{"compound": "CF adsorbed on a free monolayer of MoS2", "system": "coverage 0.72 per nm², intact", "method": "rev-vdW-DF2//r2SCAN+rVV10", "remark": "not checked against measurements", "adsorption energy (negative if bound) [eV]": -0.65}
{"compound": "HI on low-cristobalite SiO2(101) with OSiMe3 and OH densities of 2.4 and 2.4 per nm², respectively", "system": "molecular adsorption, coverage 0.61 nm⁻²", "method": "ωB97M-V//r2SCAN+rVV10", "remark": "not checked against measurements; one of several forms of this termination", "adsorption energy (negative if bound) [eV]": -0.37}
{"compound": "N2 adsorbed on Si-terminated hexagonal MoSi2(10-11)", "method": "rev-vdW-DF2", "remark": "this method missed its lab check; the surface itself rearranges", "adsorption energy (negative if bound) [eV]": -0.14, "formation energy (against NH3(g) and H2(g)) [eV]": 1.54}
{"compound": "CH3CCH adsorbed on the Ru (10-15) facet", "method": "rev-vdW-DF2", "remark": "this method missed its lab check", "adsorption energy (negative if bound) [eV]": -3.24, "formation energy (against CH4(g) and H2(g)) [eV]": 1.59}
{"compound": "cyclo[CH2CH2CH2CH2CH2CH2CHCH](ads) on Ir(111)", "method": "RPBE//rev-vdW-DF2", "remark": "the same calculation in rev-vdW-DF2 missed its lab check", "adsorption energy (negative if bound) [eV]": -0.27, "formation energy (against CH4(g) and H2(g)) [eV]": 7.79}
{"compound": "cyclo[CH2CH2CH2CHCH]* on Al/Sc-terminated Al3Sc(111)", "method": "rev-vdW-DF2", "remark": "this method missed its lab check", "adsorption energy (negative if bound) [eV]": -0.85, "formation energy (against CH4(g) and H2(g)) [eV]": 3.95}
{"compound": "AlH(CH3)2 adsorbed on (110)-oriented, Al/Ni-terminated NiAl after prior adsorption of 8.5 CO per nm²", "system": "lateral cell area: 0.94 nm²", "method": "rev-vdW-DF2", "remark": "this method missed its lab check on clean surfaces", "adsorption energy (negative if bound) [eV]": -0.89}
{"compound": "trisilylamine adsorbed on bare amorphous InGaZnO4", "system": "molecular adsorption, coverage 0.86 nm⁻²", "method": "rev-vdW-DF2//r2SCAN+rVV10", "remark": "not checked against measurements; one small patch, and a learned potential made the glass; at best metastable, as a reacted form is lower in r2SCAN+rVV10", "adsorption energy (negative if bound) [eV]": -1.50}
{"compound": "Hf(MeCp)2Me(OMe) adsorbed on bare α-MoO3(010)", "system": "molecular adsorption, coverage 0.77 nm⁻²", "method": "rev-vdW-DF2//r2SCAN+rVV10", "remark": "not checked against measurements; electrons probably enter the slab's conduction band, so it's sensitive to the cell and method; at best metastable, as a reacted form is lower in r2SCAN+rVV10", "adsorption energy (negative if bound) [eV]": -0.98}
{"compound": "SiH3Cl adsorbed on a bare TiN(100) slab", "system": "molecular adsorption, coverage 0.86 nm⁻²", "method": "rev-vdW-DF2", "remark": "the same calculation in r2SCAN+rVV10 missed its lab check; the program warned about an electronic state; at best metastable, as a reacted form is lower in r2SCAN+rVV10", "adsorption energy (negative if bound) [eV]": -0.68}
{"compound": "Al(CH3)2F adsorbed on the Al-terminated (110) surface of γ-TiAl", "method": "r2SCAN+rVV10//rev-vdW-DF2", "remark": "the same calculation in rev-vdW-DF2 missed its lab check; the slab's lower magnetic state isn't used", "adsorption energy (negative if bound) [eV]": -1.66, "formation energy (against Al(s), CH4(g), HF(g) and H2(g)) [eV]": -1.66}
{"compound": "Al(CH3CH(CH2)CH3)2(hfac) adsorbed on Al-terminated θ-CuAl2(001)", "system": "hfac: hexafluoroacetylacetonate", "method": "r2SCAN+rVV10//rev-vdW-DF2", "remark": "the same calculation in rev-vdW-DF2 missed its lab check", "adsorption energy (negative if bound) [eV]": -2.76, "formation energy (against Al(s), CH4(g), H2O(g), HF(g) and H2(g)) [eV]": 11.60}
{"compound": "NH3 adsorbed on fluorinated rutile SnO2(110), with 4.7 terminal F and 4.7 bridging F per nm²", "system": "coverage 0.78 per nm², intact", "method": "r2SCAN+rVV10", "remark": "not checked against measurements; depends on the slab's thickness", "adsorption energy (negative if bound) [eV]": -1.24}
{"compound": "TMCS adsorbed on a bare AlN(10-10) surface", "system": "molecular adsorption, coverage 1.08 nm⁻²", "method": "RPBE-D3//r2SCAN+rVV10", "remark": "not checked against measurements; at best metastable, as a reacted form is lower in r2SCAN+rVV10", "adsorption energy (negative if bound) [eV]": -0.98}
{"compound": "Hf(NMe2)4 adsorbed on bare Ge(100), with buckled dimers (p(2×2))", "system": "molecular adsorption, coverage 0.78 nm⁻²", "method": "RPA@PBEsol//r2SCAN+rVV10", "remark": "not checked against measurements", "adsorption energy (negative if bound) [eV]": -2.82}
{"compound": "SiMe3Cl adsorbed on Si(111), with one CH3 on each top Si atom", "system": "coverage 0.87 per nm², intact", "method": "HSE06-D3//r2SCAN+rVV10", "remark": "not checked against measurements", "adsorption energy (negative if bound) [eV]": -0.34}
{"compound": "CO adsorbed on amorphous Si2N2O with 1.7 NH2, 3.4 OH and 3.4 NH per nm²", "system": "coverage 0.85 per nm², intact", "method": "rev-vdW-DF2//r2SCAN+rVV10", "remark": "not checked against measurements; one small patch, and a learned potential made the glass; the surface is metastable, as it has a lower form; at best metastable, as a reacted form is lower in r2SCAN+rVV10", "adsorption energy (negative if bound) [eV]": -0.20}
{"compound": "toluene adsorbed on hydroxylated α-Al2O3(0001), with 15.3 bridging OH per nm²", "system": "molecular adsorption, coverage 0.73 nm⁻²", "method": "RPBE-D3//r2SCAN+rVV10", "remark": "not checked against measurements", "adsorption energy (negative if bound) [eV]": -0.67}
{"compound": "SiH3(NMe2) adsorbed on bare anatase TiO2(101)", "system": "molecular adsorption, coverage 0.86 nm⁻²", "method": "rev-vdW-DF2//r2SCAN+rVV10", "remark": "not checked against measurements", "adsorption energy (negative if bound) [eV]": -1.00}
{"compound": "adsorbed Cl atom on the Si-terminated HfSi(210) surface (b < c < a)", "method": "r2SCAN+rVV10//rev-vdW-DF2", "remark": "the same calculation in rev-vdW-DF2 missed its lab check", "adsorption energy (negative if bound) [eV]": -4.10, "formation energy (against HCl(g) and H2(g)) [eV]": -1.83}
{"compound": "BF3 on 4H-SiC(0001) terminated by one OH group per surface Si atom", "system": "molecular adsorption, coverage 1.02 nm⁻²", "method": "HSE06-D3//r2SCAN+rVV10", "remark": "not checked against measurements; an idealized termination", "adsorption energy (negative if bound) [eV]": -0.44}
{"compound": "SiH3N(CH3)2 adsorbed on Ni-terminated δ-Ni2Si(100) (axes b < a < c)", "method": "r2SCAN+rVV10//rev-vdW-DF2", "remark": "the same calculation in rev-vdW-DF2 missed its lab check; some starts fell apart, so it may be short-lived", "adsorption energy (negative if bound) [eV]": -2.56, "formation energy (against CH4(g), NH3(g), SiH4(g) and H2(g)) [eV]": -0.70}
{"compound": "CpH adsorbed on bare Cu(111)", "system": "coverage 1.14 per nm², intact", "method": "r2SCAN+rVV10", "remark": "this method missed its lab check", "adsorption energy (negative if bound) [eV]": -0.93}
{"compound": "SOCl2 on a β-Si3N4(0001) substrate with NH2 and NH areal densities of 6.0 and 6.0 nm⁻², respectively", "system": "molecular adsorption, coverage 0.67 nm⁻²", "method": "RPBE-D3//r2SCAN+rVV10", "remark": "not checked against measurements", "adsorption energy (negative if bound) [eV]": -0.81}